We ran DD-PBE0 on HSE06 geometries on Al_Si–H_i in zircon-type ZrSiO4 (charge -1, spin 1/2, about C1 symmetry, nucleus: O with 1 Si at 1.60 Å and 2 Zr at 2.19 to 2.20 Å, 2.19 Å from the atom with the most spin) (remark: this charge is never the stable one; the sign means little, as η is near 1) and found that its nuclear quadrupole coupling constant of ¹⁷O is -2.72 MHz.